First-principles data

In the lab, ZrC (Fm-3m) shows a = 4.694 Å. Calculations on rock-salt ZrC [Fm-3m] with B3LYP yield a unit-cell edge length a of 4.735 Å.